r²SCAN ΔSCF on r²SCAN+rVV10 geometries run on clean (10-10)-oriented AlN surface, surface N atom (bonded to 3 Al, and to Hf of the adsorbate; 0.1 Å above the adsorbate-free surface's top heavy atom) beside intact adsorbed Hf(NEtMe)4, adsorbate coverage of 0.59 per nm² (remark: its lab check passed, but had no case like this; partly dissociated, with a bond stretched by over 18%; at best metastable, as a reacted form is lower) finished: core-level N 1s binding energy (from the vacuum level of the adsorbate-free surface, calibrated to one measured line) = 401.49 eV, core-level N 1s binding-energy shift (relative to the substrate's own line) = 0.38 eV, initial-state part of the N 1s shift (relative to the substrate's own line) = 0.64 eV, final-state (screening) part of the N 1s shift (relative to the substrate's own line) = -0.26 eV
rev-vdW-DF2 run on bare WC(0001), ending in W, ordered monolayer of the carboxylic acid C5H10O2 (R-COOH → RCOO* + ½ H2, R = butyl), 5.47 × 10¹⁴ molecules/cm², 2 per cell (remark: this kind of calculation missed its lab check; such changes were mostly too negative; a carboxylate has bent over, and binds through its carbon too) finished: change in work function on coating = -1.24 eV
DFT-r2SCAN run on molybdenum (Mo) in Im-3m, no. 229, interstitial C paired with interstitial H, supercell size: 108 sites (remark: not checked against measurements; the interaction reaches far, so further shells and periodic images may matter) finished: binding energy (of the most stable configuration found, positive if they attract) = 0.098 eV
r²SCAN+rVV10 run on La2Hf2O7 (amorphous), reaction Hf-O + NH3 → Hf-NH2 + H-O of one molecule with one Hf-O bond, reaction at Hf in 6-fold O coordination, cleaving a representative 2.02 Å bond to O that is linked to 2 Hf and 1 La at 104° and 138° to the cleaved bond (remark: a learned potential made the glass; other bonds change too; the attacked bond doesn't fully break) finished: zero-point correction to the transition-state energy (relative to the free gas and the empty glass) = 0.00 eV, zero-point correction to the reaction energy (from the free gas and the empty glass) = 0.11 eV
r²SCAN+rVV10 run on Al2SiO5 (amorphous), one Ne atom, most favorable site in one cell, center to nearest glass atom 2.54 Å before insertion, shortest contact after insertion 2.61 Å for Ne–O, no thermal motion (remark: a learned potential made the glass) finished: Bader charge of Ne = -0.04 e, largest displacement of an atom of the glass = 0.07 Å, strain energy of the glass = 0.01 eV
spin-polarized r²SCAN+rVV10 on geometries relaxed without spin run on TiB2/o-Hf0.5Zr0.5O2/TiB2 stack in short circuit ((001)-oriented Pca2_1 film, Ti-terminated (0001) electrodes), 8 cation planes thick, ordered alloy, AlB2-type TiB2 strained to fit the film, abrupt single-domain model, polarization counted from cubic fluorite, polarized from bottom to top, with one O moved from the film's outermost layer into the electrode at the bottom interface, one per 79 Å², neutral cell (remark: the same calculation in r2SCAN+rVV10 missed its lab check; includes a change in the film far from the defect) finished: energy to move that O into the electrode = 7.53 eV
r²SCAN on r²SCAN+rVV10 geometries run on 2H-MoTe2 (P63/mmc) substitutionally doped with bromine to 2.6×10²⁰ cm⁻³ (1% of the tellurium sites), bulk, supercell with neutral dopants, fixed undoped r2SCAN+rVV10 lattice, Wyckoff site symmetry m, spin-orbit coupling omitted (remark: not checked against measurements; another form is close in energy, and other methods may prefer it) finished: band velocity relative to the undoped band's (corrected for the array's band folding, conduction band, at the level that one electron per dopant would reach) = 0.98, spectral weight kept by the unfolded band (conduction band, at the level that one electron per dopant would reach) = 94 %, share of the band on Br (conduction band, at the level that one electron per dopant would reach) = 0.2 %, share of the band on the replaced atom before doping (conduction band, at the level that one electron per dopant would reach) = 0.2 %
TASK run on interstitial O near the interface of orthorhombic Hf0.5Zr0.5O2(100) on amorphous SiO2, 1.6 Å into the orthorhombic Hf0.5Zr0.5O2 from interface 2, bonded to 2 Hf + 1 O + 1 Zr at charge +2, bonded to 1 Hf + 2 Zr at charge -2 (remark: one site in one model; one charge is only metastable; its depth differs with its charge; the same calculation in HSE06 missed its lab check) finished: transition level above valence band of orthorhombic Hf0.5Zr0.5O2 (+2/+1) = -0.46 eV